| Formula | Symmetry | System | Functional | Remark | Result |
|---|---|---|---|---|---|
| Mg2TiS4 | P-3m1 | - | MACE-MPA-0 (machine-learned potential) | - | energy of formation -1.27 eV per atom |
| ordered Cs0.5K0.5GeAs | P3m1, #156 | - | DFT-LDA | doubtful: it includes the strain energy of another functional's geometry | energy of formation -0.31 eV per atom |
| Li2ZnGeS4 | Aem2, #39 | - | SevenNet-l3i5+D3(BJ) (machine-learned potential) | - | energy of formation -0.99 eV per atom |
| KBiRu2O6 (potassium bismuth ruthenium oxide) | P4/mmm, #123 | - | SevenNet-l3i5 (machine-learned potential) | - | volume 12.5 Å³ per atom |
| W2Nb2CN | P3m1 | - | r2SCAN meta-GGA | - | energy of formation -0.37 eV per atom |
| Rb2InBiI6 | Fm-3m | - | DFT (PBEsol) | - | onset of strong absorption (10 per μm) 1.055 eV; reflectance at 589 nm 38.15 %; refractive index at 589 nm 1.871; extinction coefficient at 589 nm 1.964; refractive index at 193 nm 1.772; extinction coefficient at 193 nm 1.707 |
| C3H3IO2 | Cmce, #64 | at 1.5 GPa | rVV10 | - | mean electron mass 1.88 electron masses |
| Rh4CuAl5 | P4/mmm | +1.2% biaxial strain in the (001) plane | r2SCAN meta-GGA | - | energy relative to the unstrained cell 3.929 meV/atom; mean in-plane stress, positive in tension 3.928 GPa |